At the rev-vdW-DF2 level, MnSSe (#10) shows an average bond length from Se to its 3 closest atoms of 2.457 angstrom.
According to PBE+D3(BJ), MoReS2TeSe (#6) (SL with (m, n) = (2, 2)) has an average bond length from Se to its 3 closest atoms of 2.543 angstrom and an average bond length from Te to its 3 closest atoms of 2.741 angstrom.
According to DFT (LDA), Zn2GeSe2S2 (#42) (SL with (m, n) = (1, 1)) has an average bond length from Se to its 3 closest atoms of 2.393 angstrom.